Calculated properties

formula; space group; system; method; remark; result
titanium(II) sulfide; I41md; -; DFT-r2SCAN; -; K0 150 GPa
Br2NiPtSe2; P-3m1; temperature: 300; r2SCAN+rVV10; without scattering by spins; "lattice thermal conductivity along the most conductive direction at 300 K (dispersion-corrected r2SCAN) 24.0 W m-1 K-1; direction-averaged phonon thermal conductivity of the isotopically pure crystal at 300 K from the Boltzmann transport equation with r2SCAN 16.89 W m-1 K-1; phononic thermal conductivity κph parallel to the crystallographic a axis at 300 K from the BTE at the r2SCAN level 24.01 W m-1 K-1; κ_lat,b (300 K, BTE, r2SCAN) 24.01 W m-1 K-1; c-axis lattice thermal conductivity at 300 K from the Boltzmann transport equation with r2SCAN 0.59 W m-1 K-1"
CuBe2O3; P42/mmc; temperature: 300; DFT-HSE06; without scattering by spins; "HSE06 BTE lattice thermal conductivity κL in the best-conducting direction at 300 K 98.01 W m-1 K-1; isotropic average of κl at 300 K in the absence of isotopic disorder (HSE06 Boltzmann transport calculation) 80.67 W m-1 K-1; phonon thermal conductivity along a at 300 K from the BTE with HSE06 force constants 98.01 W m-1 K-1; lattice thermal conductivity κb at 300 K from HSE06 BTE calculations 98.01 W m-1 K-1; component of the lattice thermal conductivity tensor along c at 300 K (DFT-HSE06, BTE) 34.00 W m-1 K-1"
ordered GeSe0.75S0.25; P-1; -; Boltzmann equation in r2SCAN+rVV10; -; "relative coherence contribution to the lattice thermal conductivity at 300 K (BTE, r2SCAN) 3.00 %; r2SCAN Boltzmann-transport lattice thermal conductivity anisotropy (highest/lowest direction) at 300 K 4.68; lowest principal lattice thermal conductivity at 300 K from the phonon Boltzmann equation with r2SCAN force constants 1.51 W m-1 K-1; mean fractional phonon linewidth at T = 300 K from r²SCAN Boltzmann transport calculations 1.00 %; mean phonon thermal conductivity κph at 300 K calculated using r2SCAN with van der Waals corrections 4 W m-1 K-1"
Ge3SiTe6; P1; -; Boltzmann equation in r2SCAN+rVV10; -; "relative coherence contribution to the lattice thermal conductivity at 300 K (BTE, r2SCAN) 13.00 %; r2SCAN Boltzmann-transport lattice thermal conductivity anisotropy (highest/lowest direction) at 300 K 2.22; lowest principal lattice thermal conductivity at 300 K from the phonon Boltzmann equation with r2SCAN force constants 0.38 W m-1 K-1; mean fractional phonon linewidth at T = 300 K from r²SCAN Boltzmann transport calculations 1.80 %; directionally averaged lattice thermal conductivity κL at 300 K from the r2SCAN phonon BTE 0.63 W m-1 K-1"
Cd2HgS2Se; I-4m2; -; r2SCAN+rVV10; -; net spin moment 0.00 μB per atom
MgO12Pd4Zn7; P-4m2; -; DFT-HSE06; -; calculated minimum direct band gap 1.86 eV
TiO(SeO3); P21/c; -; r2SCAN+rVV10; -; mean atomic volume 13.8 Å3/atom
B5Co3Ru; Cmcm; -; DFT-r2SCAN; -; mean atomic volume 7.9 Å3/atom
Lu3As2Se; Immm; spin-orbit: if heavy; the Boltzmann equation for a metal (on r2SCAN's electron-phonon coupling, with PBEsol's spin-orbit correction); -; "resistivity due to electron-phonon scattering at 300 K 15.87 micro-ohm cm; r2SCAN electron-phonon resistivity at 300 K in the lowest-resistivity direction, including any SOC correction 15.34 micro-ohm cm; ratio of worst-direction to best-direction resistivity in r2SCAN, after any SOC correction 1.06; electron MFP at 300 K (r²SCAN, incl. SOC correction if any) 13.4 nm; electron Drude lifetime τD at T = 300 K from r2SCAN, with spin–orbit correction if any 15.0 fs; ρ(300 K) for 8 nm × 8 nm wire (r2SCAN, SOC-corrected where applicable) 29.6 micro-ohm cm"
C2GaN4Na; Pnma; -; r2SCAN+rVV10; -; "ρ 2.83 g/cm^3; formation energy ΔEcp relative to the most competing phases 67 meV/atom; energy of cohesion 5.16 eV/atom"
BeAl3As3Te; R3m; -; DFT-r2SCAN; -; formation energy -0.57 eV/atom
BeH2; P42/mnm; temperature: 300, bands: hse06, carriers: electrons, doping: 19; strained cells' levels (r2SCAN, without spin-orbit coupling); -; CBM deformation potential E_def 5.2 eV
As2Cd2Zn; I41/acd; temperature: 300; Boltzmann equation in r2SCAN+rVV10; -; mean phonon Γ/ω (r2SCAN+vdW, 300 K) 8.0 %
As6KRbSi6; Cm; -; DFT-r2SCAN; -; r2SCAN high-frequency relative permittivity 7.32
Ba2CsPd2Si15; I-4; -; DFT-r2SCAN; -; "G 39 GPa; elastic modulus (E) 100 GPa"